Computed values

Within PBE+D3(BJ), VAsBr in P3m1 (+1% axial strain in the [1-100] direction) is found to have a unit-cell parameter a of 3.357 Å, a c-axis length of 6.018 Å, a D_calc of 5.847 g/cm^3, an average nearest-neighbor distance of 2.498 Å, a shortest As nearest-neighbour distance of 2.470 Å and a d_max from As to its first coordination shell of 2.478 Å. Within PET-OMAD-S+D3(BJ) (machine-learned potential), ZnGeN2 in R3m (external pressure of 3 GPa) is found to have a softest optical mode frequency at q = 0 (negative if unstable) of 115.6 cm^-1. Within PBE, SrCa2Pd3O6 in P2/m (on the lattice of SrCa2Cu3O6) is found to have an average nearest-neighbor distance of 2.096 Å and an avg. NN distance at the Pd site (4 neighbors) of 1.953 Å. LaFe3B4O12 in R32 (+1.5% biaxial strain in the (0001) plane) was studied in rSCAN (remark: not the ground state), where its largest on-site spin moment equals 4.184 μ_B.